* rutile TiO2, (101) film at +1% biaxial strain, space group P1, the ideal rutile cell's axes, single domain at 0 K and fixed strain: r²SCAN+rVV10 with PBEsol's Born charges and ε∞ (remark: this method missed its lab check; its symmetry isn't settled; undoped rutile TiO2 comes out much too soft) average static dielectric constant 348, static out-of-plane permittivity 349, a-axis static dielectric constant 259, static dielectric constant along b 265, static dielectric tensor component ε_cc 520
* vacancy V_Al on Ca-terminated Al2Ca(100) (Strukturbericht C15), unreconstructed, termination with the lowest surface energy: r2SCAN meta-GGA (remark: not checked against measurements; its lowest form is Ca vacancy plus Ca on Al's site; uses lower magnetic states in which it wasn't relaxed; this ideal face wouldn't be stable in equilibrium) E_form^eff (T = 300 °C, vs. bulk crystal at exact stoichiometry) 0.37 eV
* 4H-SiC, Cl dopant on a C site paired with the O interstitial (Cl(C)–O(i)), 4H polytype, charge 0, spin 1/2, on the quasi-cubic site of C, about Cs symmetry, nucleus: Cl with 2 Si at 2.10 to 2.21 Å and 1 O at 2.29 Å, part of the defect, 2.21 Å from the atom with the most spin: r²SCAN on HSE06 geometries ³⁵Cl quadrupole coupling constant -28.7 MHz, integrated spin magnetization in the atom's Voronoi volume 0.019 electrons
* Al substituting for Ti at the coincidence interface of C54 TiSi2(001) with Si-terminated 3C-SiC(111), solute density one per 0.59 nm², 3:7 coincidence cell, 10.7° rotation, SiC strained by 1.6% and 1%, cell setting with a shortest and c longest: RPBE (remark: not checked against measurements; an idealized interface, with no sites tried inside the SiC) energy change on moving the solute from a substitutional site in bulk TiSi2 to the most stable segregation site -1.19 eV
* AlN(10-10) surface with every topmost Al capped by one NH2 and every topmost N by one H, Mo atom (in ClMoO2; bonded to 2 O and Cl, and to 2 N of the surface) of the adsorbed product of the step N-H* + MoO2Cl2 → N-MoO2Cl* + HCl, 1.08 nm⁻² coverage: r²SCAN ΔSCF on r²SCAN+rVV10 geometries (remark: its lab check passed, but had no case like this; its calibration, in a metal, may not carry over; the product may have lower forms; less sure, as electrons probably drifted into a level that the hole pulls down; functionals disagree widely; less sure for a transition metal in a compound) E_B(Mo 3d5/2) (adsorbate-free surface E_vac = 0, calibrated to one experimental line) 235.77 eV
* gas-phase reaction Ge(iBu)4 → GeH(iBu)3 + Me2C=CH2: PBE0-D3(BJ) (remark: not checked against measurements) enthalpy of reaction at 298 K 106.7 kJ mol⁻¹, reaction entropy change at 298 K, 1 bar 205 J/(mol K)
* the gas-phase dissociation AsFBr2⁺ → AsFBr⁺ + Br: ωB97M-V//ωB97X-D3(BJ) (remark: not checked against measurements) 0 K dissociation energy 0.96 eV
* the first transition state in the aqueous cleavage of the Nb-N bond of NbO(OH)2-NHNbO(OH)2 (a cluster model of the oxidised surface of a nitride of Nb) by H3PO4, 3 further explicit waters, etchant at 1 mol/L, a path on which the metal first binds the new group; at this point: Nb-O forms: B3LYP-D4/C-PCM distance between the central Nb and the leaving N 2.138 Å, absolute value of the imaginary frequency 51 1/cm, r(Nb–O, forming) 3.374 Å, angle θ between the incipient bond and the bond to the leaving group (LG) 94 deg
* amorphous SiO2 with 1.4 free OH per nm², ligand transfer O* + SO2Cl2 → O-SO2Cl* + Cl*, which hands Cl to a top Si atom (originally bonded to 4 O), 1.45 nm² cell: rev-vdW-DF2//r²SCAN+rVV10 (remark: not checked against measurements; one patch of a glass that a learned potential made; the site is in a strained three-membered ring; the surface is metastable, as it has a lower form) energy of adsorption before the reaction step (negative if bound) -0.53 eV, reaction energy relative to the separated reactants -1.15 eV, reaction energy from the separated reactants to the product, at the best site found -1.30 eV
* PtTaTe5 in Cmcm, r²SCAN geometry, a < b < c setting: PBEsol + Boltzmann transport with a constant mean free path (remark: the same calculation in r2SCAN missed its lab check; without dispersion, so weakly bound layers or chains may lie too far apart; so anisotropic that a polycrystal's value can lie far from the mean) ordinary Hall effect (OHE) coefficient in a weak a-axis magnetic field at 295 K (negative for electrons) 9.06 ×10⁻¹⁰ m³/C, ordinary low-field Hall coefficient R_H for B ∥ b at 295 K (negative for electrons) 8.66 ×10⁻¹⁰ m³/C, low-field ordinary Hall coeff. (295 K, B ∥ c, n-type negative) 8.47 ×10⁻¹⁰ m³/C, ordinary Hall effect (OHE) coefficient averaged over orientations at 295 K (weak field, negative for electrons) 8.73 ×10⁻¹⁰ m³/C
* shorted BaTiO3-based FeCAP (P4mm phase, (001) orientation) with Rh(001) electrodes, 17 cation planes thick, ending in TiO2, fcc Rh strained to fit the film, abrupt single-domain model, planes counted from the interface that the polarization points away from: r²SCAN+rVV10 (remark: not checked against measurements) mean Bader charge per cation in cation plane 13 2.29 e, mean Bader charge per cation in cation plane 14 1.56 e, mean Bader charge per cation in cation plane 15 2.29 e, mean Bader charge per cation in cation plane 16 1.57 e, mean Bader charge per cation in cation plane 17 2.05 e
* pristine W(100), one impact of a neutral 15 eV He atom, normal incidence, impact parameters 0.77 Å to top-layer W and 1.23 Å to W at depth 1.5 Å, slab at 0 K, depth measured from the topmost host atom, positive inward: r²SCAN molecular dynamics (remark: one trajectory, not a mean) projectile depth after 0.5 fs -3.42 Å, projectile depth after 2.9 fs -2.77 Å, projectile depth after 5.3 fs -2.12 Å, projectile depth after 7.8 fs -1.47 Å, projectile depth after 11.1 fs -0.79 Å, projectile depth after 14.1 fs -0.67 Å
* GaTaNi2 in Fm-3m, relaxed using the r2SCAN functional: PBEsol + Boltzmann transport with a constant relaxation time (remark: the same calculation in r2SCAN missed its lab check on Hall coefficients for a constant mean free path; the lattice has imaginary phonons at 295 K in one or more functionals) ordinary Hall effect (OHE) coefficient at 295 K (weak field, negative for electrons) 1.64 ×10⁻¹⁰ m³/C
* gas-phase dissociation GeF(dmamp)⁺ → Ge(dmamp)⁺ + F, dmamp: 1-dimethylamino-2-methyl-2-propoxo: ωB97M-V//ωB97X-D3(BJ) (remark: not checked against measurements) 0 K dissociation energy 2.76 eV
* bare Cu(111), (cyclopentadienyl)tris(dimethylamido)hafnium adsorbed on a full inhibitor layer of hexafluoroacetylacetone (enol) (bound by Hhfac → C5HO2F6* + ½ H2; 2.7 per nm²), 1.48 nm² cell, gas at 10 Pa: transition-state theory on r²SCAN+rVV10 (remark: not checked against measurements; with estimated vibrations) log10 of the fractional coverage of physisorbed or chemisorbed intact molecules in equilibrium with the gas at 250 °C, not counting reactions -9.5
* substitutional Zn on an Al site near the amorphous Al2O3/amorphous InGaZn4O7 interface, a-InGaZn4O7 side, 0.4 Å from interface 1, site with 5 O nearest neighbors: HSE06 hybrid DFT (remark: one site in one model) net spin magnetic moment in charge state -1 0.00 μB, distance from the Zn atom to its nearest bonded neighbor, O, in the -1 charge state 1.888 Å, IAO charge of the Zn atom, charge state -1 1.52 e